First-principles data

r²SCAN+rVV10 predicts that Hf(OtBu)4 adsorbed on bare Ru(0001) (coverage 0.63 × 10¹⁴ cm⁻², molecular state) has a d_min(Hf_ads-Ru_surf) of 2.59 Å, a d_min(O_ads-Ru_surf) of 2.19 Å, a d_min(H_ads-Ru_surf) of 2.00 Å, a largest change in Hf–O bond distance upon adsorption of 0.247 Å, a largest change in C–H bond distance upon adsorption of 0.032 Å and a largest change in C–O bond distance upon adsorption of 0.028 Å.

rev-vdW-DF2 gives Hf(NMe2)4 adsorbed on bare RuO2(110) (coverage 0.85 × 10¹⁴ cm⁻², molecular state) (remark: partly dissociated, with a bond stretched by over 18%; at best metastable, as a reacted form is lower in r2SCAN+rVV10) a d_min(Hf_ads-Ru_surf) of 2.70 Å.